Calculated properties

At the DFT-r2SCAN level, the (001) surface of MnNi5Zn6 [Immm] (5.6 Å film) shows a density of states within about 0.2 eV of the Fermi level of 0.490 states/eV per atom, a spin polarisation near the Fermi level of -14.90 % and a largest spin moment on one atom of 3.783 μB.

At the DD-PBE0 level, Ga substituting for Al (site 2 of 4) in Al6N5As [R3] (1 in 12) shows a calculated widest gap near the Fermi level of 3.355 eV and a calculated gap between filled and empty levels of 3.355 eV.